compound & system & functional & remark & Bader charge of V [e] & Bader volume of V [Å³] & magnetic moment of V [μB] & distance from V to its nearest atom [Å] \\
\hline
amorphous Ru72B28 with one Ru atom replaced by V & arithmetic mean over sites & r2SCAN meta-GGA & a learned potential made the glass & 1.22 & 8.7 & 0 & 2.25 \\